DFT results

BaMgS2 (Pnma) by r²SCAN+rVV10 and r²SCAN → electron Frohlich coupling 2.08, electron polaron binding 69 meV, electron polaron mass 0.75 m_e, hole Frohlich coupling 3.32, hole polaron binding 116 meV, mean longitudinal polar phonon 32 meV
Li3O4Sb (P2/c, monoclinic) by DFT-r2SCAN → electron Frohlich coupling 2.35, electron polaron binding 187 meV, electron polaron mass 0.94 m_e, mean longitudinal polar phonon 77 meV